DFT results

r2SCAN ΔSCF on r2SCAN+rVV10 geometries run on Mo(110)-(2×1) with 0.5 ML of O in threefold hollow sites, surface Mo atom (bonded to 2 O and 10 Mo, and to Cl of the adsorbate; 1.1 Å below the adsorbate-free surface's top heavy atom) beside adsorbed atomic Cl, surface concentration Γ = 0.89 nm⁻² finished: Mo 3d5/2 core-electron binding energy (CEBE) from E_F on a scale anchored to one measured line = 228.36 eV, Mo 3d5/2 binding energy shift relative to the substrate peak = 0.46 eV, ΔBE_initial(Mo 3d5/2) vs. substrate peak = 0.57 eV, final-state component of the Mo 3d5/2 CLS (referenced to the substrate line) = -0.11 eV